First-principles data

B1 burnt lime, In$_{\mathrm{Ca}}$ center, 1 in 27
functional: r2SCAN+D4
total spin moment m$_s$ of the cell: 1 μ_B
maximum local spin moment: 0.275 μ_B

(001)-oriented tetragonal AgYSe$_2$ surface (space group P$\bar{4}$2$_1$m, tetragonal), 12.8 Å film
functional: GGA-PBEsol
surface energy γ: 0.4 J m-2

Ga3Al2PSb4 (space group R3m)
functional: r²SCAN
V/N: 27 Å³/atom

orthorhombic SnHf$_2$ (space group Cmcm, orthorhombic)
functional: PET-OMAD-S (machine-learned potential)
V/N: 21 Å³/atom

tetragonal PdCo$_4$Hf$_5$ (space group P4/mmm, tetragonal)
functional: PBEsol+SOC
net magnetization: 0.2 Bohr magnetons per atom

SbSeO (space group C2), sheet, 3 layers
functional: HSE06+D3(BJ)
E$_{vac}$ − E$_{CBM}$: 3.5 eV

FeYF$_6$, Co$_{\mathrm{Fe}}$ center in a sheet, 25% Co
functional: HSE06
vertical height h between the lowest and highest atoms: 2.533 Å
⟨d⟩ from the doped site to its 6 NNs: 1.922 Å
areal strain based on area per atom: -0.377 %

Sb2S2Te (space group R-3m)
functional: rev-vdW-DF2
lowest optical-branch frequency at the BZ center (negative for an imaginary mode): 51.14 1/cm

sillimanite (Al2SiO5) (space group Pnma), Mn substituting for Al (6-fold site), 1 in 8
functional: HSE06
cell length a: 7.802 Å
b lattice parameter: 5.777 Å
cell length c: 7.537 Å
⟨d⟩ from the doped site to its 6 NNs: 2.000 Å
per-atom volume change ΔV/V$_0$: 2.193 %

hexagonal AgAu$_6$Mg (space group P$\bar{6}$m2, hexagonal), neutral V$_{\mathrm{Au}}$ center (site 2 of 2), 24-atom cell
functional: HSEsol
near-Fermi-level density of states (DOS, window half-width ≈ 0.4 eV): 0.232 states/eV per atom

(100)-oriented tetragonal Ga$_3$NP$_2$ surface (space group I$\bar{4}$m2, tetragonal), 3.6 Å film
functional: PBEsol+D3
E$_{vac}$ − E$_{CBM}$: 4.0 eV

(010)-oriented orthorhombic PtPu$_2$ surface (space group Pnma, orthorhombic), 8.2 Å film
functional: r²SCAN
electron work function: 2.8 eV

Sn$_2$Sr$_5$, film with its surfaces parallel to the (001) planes, about 8 Å thick, with Pb for the outermost Sn
functional: HSE06
ionization energy: 3.0 eV

orthorhombic Nb$_2$MnGe (space group Ama2, orthorhombic)
functional: HSE06
remark: doubtful: a missing or small moment may come from starting with too little spin, or none
B$_0$: 209 GPa

Ta2BSe2, P substituting for Se in a sheet, 1 in 14
functional: r²SCAN
cell length a: 3.377 Å
vertical height h between the lowest and highest atoms: 5.912 Å
⟨d⟩ from the doped site to its 3 NNs: 2.486 Å
areal strain based on area per atom: -0.328 %

(110)-oriented tetragonal PdCo$_4$Fe$_5$ surface (space group P4/m, tetragonal), 9.0 Å film
functional: HSE06
remark: doubtful: it includes the strain energy of another functional's geometry
surface energy γ: 2.6 J m-2

monoclinic Al$_5$Ag$_7$Y (space group C2, monoclinic), neutral Ag$_{\mathrm{Al}}$ center (site 2 of 3), 26-atom cell
functional: HSE06
near-Fermi-level density of states (DOS, window half-width ≈ 0.4 eV): 0.273 states/eV per atom

monoclinic Cu$_4$Tl$_3$NaTe$_2$O$_{12}$ (space group C2/m, monoclinic)
functional: HSEsol
remark: not the ground state
calculated widest DOS gap near the Fermi level E$_F$: 2.699 eV
calculated ε(lowest unoccupied) − ε(highest occupied): 2.699 eV
maximum local spin moment: 0.731 μ_B

orthorhombic Pt$_5$Cr (space group Cmmm, orthorhombic)
functional: MS-PBEl
calculated band-gap energy: 0.0 eV

Au2Cu2Sn (space group P4/mbm), neutral Au vacancy, 30-atom cell
functional: GGA-PBEsol
near-Fermi-level density of states (DOS, window half-width ≈ 0.4 eV): 0.283 states/eV per atom

(100)-oriented tetragonal Bi$_2$Sc$_4$O surface (space group I4/mmm, tetragonal), 10.7 Å film
functional: HSE06
calculated band-gap energy: 0.0 eV

orthorhombic NiCoZr$_2$Sb$_2$ (space group Fdd2, orthorhombic)
functional: AM05
near-Fermi-level density of states (DOS, window half-width ≈ 0.4 eV): 0.489 states/eV per atom

HfTe (space group P4/nmm), sheet, 3 layers
functional: LDA
cleavage energy: 0.5 J m-2

rhombohedral ZrGe$_2$N$_4$ (space group R3m, rhombohedral), In$_{\mathrm{Ge}}$ center (3-fold site), 1 in 8
functional: HLE17
total spin moment m$_s$ of the cell: 1 μ_B
maximum local spin moment: 0.101 μ_B